Computed values

α-cristobalite SiO2(101) with 4.9 single silanols per nm², O atom (in CF2O; bonded to C, and to Si of the surface) of reacted COF2 (turned into CHF2O2 (with OH from the slab, on Si)), coverage 0.61 per nm² by r2SCAN+rVV10 (remark: other products may be lower) -> O–C bond length 1.36 angstrom, adsorbate–surface O–Si bond length 1.63 angstrom, vertical distance above the highest heavy atom of the adsorbate-free surface -0.5 angstrom